hybrid DFT (HSE06) run on ferroelectric orthorhombic hafnium oxide, Al(Hf), total spin moment of 2 μB in the +1 charge state and 1 μB in the 0 charge state (remark: the same atoms are lower as another defect; from an extrapolated curve; such barriers missed their lab check, and real ones can be far lower) finished: Marcus hole-capture barrier, q = 0 = 0.10 eV